Computed values

AlB₂Ru₅Zr₂ (P4/mbm, no. 127) | DFT-r2SCAN | formation energy -0.72 eV/atom
Fr5NbS4Cl2 (Amm2) | r²SCAN+rVV10 | formation energy -1.66 eV/atom
AgCuO₄Rh (Imma, no. 74) | DFT-r2SCAN | formation energy -0.62 eV/atom
RhRuTa₆ (I4/mmm, no. 139) | DFT-r2SCAN | formation energy -0.29 eV/atom
Hg2As3Br (C2/c) | r²SCAN+rVV10 | formation energy -0.21 eV/atom
Cs2HgNpCl6 (Pmmn) | r²SCAN+rVV10 | formation energy -2.04 eV/atom
Al₂Fe₂IrRhZr₂ (P4̄m2, no. 115) | DFT-r2SCAN | formation energy -0.63 eV/atom
LaYNi2P2 (P-3m1) | DFT-r2SCAN | formation energy -1.30 eV/atom
SrRh4In2Ge4 (I-42m) | DFT-r2SCAN | formation energy -0.62 eV/atom
Ge₂ILa₃S₈ (C2/c, no. 15) | r²SCAN+rVV10 | formation energy -1.62 eV/atom
orthorhombic lanthanum hydroxide carbonate (P2₁2₁2₁, no. 19) | DFT-r2SCAN | formation energy -2.35 eV/atom
AgCu₄La₂Sn₃ (P4̄m2, no. 115) | DFT-r2SCAN | formation energy -0.44 eV/atom